Calculated properties

MACE-MPA-0+D3(BJ) (machine-learned potential) gives HgInTeI in P3m1 a single-crystal elastic constant C44 of 8.62 GPa and a ν_VRH of 0.273.
WC gives NiAlGe in F-43m a single-crystal elastic constant C44 of 67.19 GPa, a ν_VRH of 0.307, a longitudinal sound velocity vl (polycrystalline) of 5.937 km s⁻¹, a shear sound speed (polycrystalline) of 3.135 km s⁻¹ and a ΘD (elastic) of 426.1 K.
PET-OMat-S (machine-learned potential) predicts that Sn4ZnTe5 in I4/mmm has a single-crystal elastic constant C44 of 11.02 GPa, a ν_VRH of 0.279, a longitudinal sound velocity vl (polycrystalline) of 3.195 km s⁻¹, a shear sound speed (polycrystalline) of 1.768 km s⁻¹ and a ΘD (elastic) of 186.2 K.
MACE-MPA-0 (machine-learned potential) gives Co₂Al₂Cu in R3m a single-crystal elastic constant C44 of 52.66 GPa, a ν_VRH of 0.320, a longitudinal sound velocity vl (polycrystalline) of 5.645 km s⁻¹, a shear sound speed (polycrystalline) of 2.906 km s⁻¹ and a ΘD (elastic) of 420.4 K.
PET-MAD-S 1.6 (machine-learned potential) gives AlGa4PAs4 in R3m a single-crystal elastic constant C44 of 36.69 GPa, a ν_VRH of 0.242, a Vickers hardness (empirical model) of 6.311 GPa, a longitudinal sound velocity vl (polycrystalline) of 5.090 km s⁻¹, a shear sound speed (polycrystalline) of 2.970 km s⁻¹ and a ΘD (elastic) of 348.4 K.
DFT-r2SCAN predicts that Mg5CoNi2O8 in P4/mmm (remark: not the ground state) has a single-crystal elastic constant C44 of 108.0 GPa, a maximum local spin moment of 2.636 Bohr magnetons, a ν_VRH of 0.238, a longitudinal sound velocity vl (polycrystalline) of 8.412 km s⁻¹, a shear sound speed (polycrystalline) of 4.934 km s⁻¹ and a ΘD (elastic) of 774.7 K.
PET-OMat-S (machine-learned potential) gives Fe₉Al₂In in P3̄m1 a single-crystal elastic constant C44 of 47.05 GPa, a ν_VRH of 0.326, a longitudinal sound velocity vl (polycrystalline) of 5.327 km s⁻¹, a shear sound speed (polycrystalline) of 2.706 km s⁻¹ and a ΘD (elastic) of 386.3 K.
SevenNet-l3i5 (machine-learned potential) predicts that Pb₄SnSeTe₄ in I4/mmm has a single-crystal elastic constant C44 of 11.88 GPa, a ν_VRH of 0.270, a longitudinal sound velocity vl (polycrystalline) of 2.996 km s⁻¹, a shear sound speed (polycrystalline) of 1.683 km s⁻¹ and a ΘD (elastic) of 172.1 K.